Computed values

O on 2 ML Pb/Y(0001) under -4.5% strain by PET-MAD (a learned potential) -> O adatom adsorption energy (1/4 ML) -2.71 eV, energy of adsorption of additional oxygen from 1/4 up to 1/2 monolayer coverage -2.55 eV, O adsorption energy (θ = 1/2 → 1 ML) -2.56 eV, out-of-plane O vibration frequency at 1/4 monolayer 185 1/cm